Simulation summary

r2SCAN+rVV10 run on a-InMgOx (In:Mg = 70:30) (remark: a learned potential made the glass) finished: constant-volume specific heat (harmonic approximation, 100 K) = 0.177 J/(g K), constant-volume specific heat (harmonic approximation, 150 K) = 0.267 J/(g K), constant-volume specific heat (harmonic approximation, 200 K) = 0.337 J/(g K), constant-volume specific heat (harmonic approximation, 250 K) = 0.387 J/(g K), constant-volume specific heat (harmonic approximation, 300 K) = 0.422 J/(g K), constant-volume specific heat (harmonic approximation, 400 K) = 0.465 J/(g K)
r2SCAN+rVV10 run on a-Hf-La-Si-O-N (cation ratio Hf:La:Si = 56:27:17, N/(N+O) = 0.34) (remark: a learned potential made the glass) finished: constant-volume specific heat (harmonic approximation, 500 K) = 0.343 J/(g K), constant-volume specific heat (harmonic approximation, 600 K) = 0.356 J/(g K)